First-principles data

Within RPBE, Cd1 Se1 (space group F4̄3m, No. 216) (fully relaxed (111)[11̄0] shear deformation) is found to have a shear stress (true) at 21% applied shear strain of 1.93 GPa, a shear stress (true) at 24.5% applied shear strain of 2.13 GPa, a shear stress (true) at 28% applied shear strain of 2.30 GPa, a shear stress (true) at 31.5% applied shear strain of 2.42 GPa, a shear stress (true) at 35% applied shear strain of 2.50 GPa and a shear stress (true) at 36.9% applied shear strain of 2.51 GPa.

Within optB86b-vdW, a 4-layer stack of WSi2N4 in AbBcBbA CaAbAaC AbBcBbA BcCaCcB stacking (sites lettered from the bottom, anions in capitals) (remark: not checked against measurements) is found to have an in-plane lattice constant held at the single-layer value of 2.908 Å, an electrostatic potential offset between vacuum plateaus (top minus bottom) of 141.1 mV and a 2D sheet polarization normal to the plane (positive toward the top) of 1.249 pC/m.

Within rev-vdW-DF2, C2H5 adsorbed on Rh(111) precovered with 1.9 (EtCp) per nm² (1.57 nm² cell) is found to have a shortest C–Rh bond length between adsorbate and surface of 2.09 Å, a longest C-H bond length in the adsorbate of 1.11 Å and a d(C–C) in the adsorbate of 1.52 Å.

a parallel bilayer of CdI2-type ZnCl2 on HfS2 in AbC AbC stacking (sites lettered from the bottom, anions in capitals, strained to a common lattice) was studied in HSE06-D3(BJ) on r2SCAN+rVV10 geometries (remark: not checked against measurements), where its electrostatic potential offset between vacuum plateaus (top minus bottom) equals 57.1 mV.

the reaction Ti(CH3CH(CH3)O)* + H* → Ti* + CH3CH(CH3)OH* on Si/Ti-terminated C54-TiSi2(131) (axes a < b < c) was studied in r2SCAN+rVV10//rev-vdW-DF2 (remark: this method puts whole depositions too far uphill), where its reaction energy with each species adsorbed separately equals 1.33 eV.

The Al-B pair (Al_{B}–B_{N}) in h-BN (at the measured lattice, charge +3, spin 1/2, about Cs symmetry, nucleus: B with 2 N at 1.40 to 1.43 Å, 3.01 Å from the atom with the most spin, mean of 2 alike) was studied in PBEsol on HSE06 geometries, where its isotropic component of the boron-11 hyperfine interaction equals -1.95 MHz, its ¹¹B anisotropic hyperfine constant b (A∥ = a + 2b) equals 2.30 MHz, its ¹¹B quadrupolar coupling constant C_Q equals -3.28 MHz and its Voronoi atomic spin population ρ equals 0.053 electrons.

Within r2SCAN + harmonic transition-state theory, an O vacancy near the interface of amorphous HfO2 on amorphous SiO2 (1.3 Å into the amorphous HfO2 from interface 2, total charge +1, reaction: H in the O vacancy → the vacancy + H on a nearby anion) (remark: one path at one site in one model; only H's modes are counted; no tunnelling; not checked against measurements) is found to have a hydrogen/deuterium rate ratio of the forward reaction at 125 °C of 1.4, a hydrogen/deuterium rate ratio of the forward reaction at 400 °C of 1.4, a hydrogen/deuterium rate ratio of the back reaction at 125 °C of 3.0 and a hydrogen/deuterium rate ratio of the back reaction at 400 °C of 2.1.

Within DFT (r2SCAN), the V_Ti–C complex in Al1 N1 Ti2 (space group P6₃/mmc, No. 194) (3 Al and 3 Ti around the carbon atom) (remark: rough, from a coarse k-mesh) is found to have an Ω_rel of 2.7 Å³.

An In atom (bonded to 6 O; 3.75 Å from the defect) at interstitial H (charge +1; as a hydroxyl; nearest metals In at 2.8 Å, Zn at 2.8 Å, In at 2.9 Å, Ga at 3.4 Å and In at 3.7 Å) in a-InGaZnO (In:Ga:Zn = 10:1:1) was studied in DFT (r2SCAN) (remark: not checked against measurements; a learned potential made the glass; includes a lasting rearrangement of the glass; without the cell's charged background, about 0.2 eV higher per unit of positive charge; with the core hole its sign may differ), where its In 1s BE shift (initial state only) vs. mean In BE of the defect-free film equals 0.06 eV and its defect-induced initial-state shift in the In 1s binding energy of the same atom equals -0.10 eV.

Within HSE06 on r2SCAN geometries, titanium-doped α-Ga₂O₃ (R-3c), 3.12% Ga-site substitution, 1.3×10²¹ cm⁻³ (neutral dopants repeated periodically, r2SCAN lattice constants of the undoped host, site symmetry 1, SOC neglected) (remark: not checked against measurements; another form is close in energy, and other methods may prefer it; other states lie between the host-like edges) is found to have a calculated bandgap from the top of the filled bands to the bottom of the empty bands in the doped cell, on the sampled k-mesh of 1.365 eV.

Within r2SCAN+rVV10, isolated tin adatom on an unsupported phosphorene monolayer (remark: not checked against measurements) is found to have a binding energy of the free neutral atom to the sheet (positive if bound) of 1.89 eV.

Within hybrid DFT (HSE06), Sn on Hf's site next to interstitial O in monoclinic HfO2 (space group P21/c) (charge +1, spin 1/2, about C1 symmetry, nucleus: O with 1 Sn at 2.03 Å, 2 Hf at 2.08 to 2.13 Å and 1 O at 2.32 Å, 2.32 Å from the atom with the most spin) is found to have an atomic p spin population ρ_p (PAW sphere) of 0.060 electrons.

Within LAK on r2SCAN geometries, a Ga atom (bonded to 4 O; 3.72 Å from the defect) at interstitial H (charge -1; as a hydroxyl; nearest metals In at 2.4 Å, Ga at 2.5 Å, Ga at 2.7 Å, In at 2.8 Å and In at 2.8 Å) in a-InGaZnO (In:Ga:Zn = 1:4:1) (remark: such values missed their lab check; a learned potential made the glass; metals trap two of the electrons, and in HSE06 such forms are almost never as stable as charge +1; includes a lasting rearrangement of the glass) is found to have a C_Q(⁷¹Ga) of -12.3 MHz.

The Cd-vacancy pair (Cd_{Ga}–Va_{Ga}) in wurtzite GaN (net spin moment: 3 μB for charge -1, 2 μB for charge -2) was studied in HISS + one-dimensional multiphonon theory with HSE06 coupling (remark: the spin is unsure; the pair isn't bound at some charges; from an extrapolated curve; other routes probably dominate; such values missed their lab check badly, and real capture can be far faster), where its σ_p(T = 300 K) for direct multiphonon capture of a hole at a defect of charge -2 equals 1.9e-20 cm².

Within rev-vdW-DF2, the band of the Si-O stretch of OH bonded to Si (mixed with the motion of the slab's own bonds; 2 modes per cell) at the reacting site after the step O-H* + Si(nPr)Cl3 → O-SiCl3* + C3H8 on α-cristobalite SiO₂(101) slab bearing 4.9 single silanols (≡Si-OH) per square nanometer of surface (cell area 1.6 nm²) (remark: not checked against measurements; the product may have lower forms) is found to have an infrared intensity per cell for polarization perpendicular to the surface of 21 km/mol.

An O atom (bonded to 1 In, 1 Ga and 2 Zn; 3.81 Å from the defect) at an O vacancy (charge 0; the missing O was bonded to 1 In and 2 Ga; nearest metals In at 1.3 Å, Ga at 1.8 Å, Ga at 2.4 Å, In at 3.3 Å and Zn at 3.5 Å) in amorphous In-Ga-Zn oxide (In:Ga:Zn = 2:3:1) was studied in DFT (r2SCAN) (remark: such values missed their lab check; a learned potential made the glass; the sign means little, as η is near 1), where its nuclear quadrupole coupling constant C_Q of ¹⁷O equals -2.51 MHz and its η (EFG) equals 0.96.